Computed values

With r²SCAN, we obtain for H at a vacancy trap on the Ru sublattice of cubic RuSi (space group Pm-3m) (hydrogen with 1 Ru and 4 Si in its coordination shell) a closest H-Ru contact of 1.64 Å, a closest H-Si contact of 2.10 Å and an off-center displacement of H from the vacancy at the nearest ideal Ru site of 1.22 Å.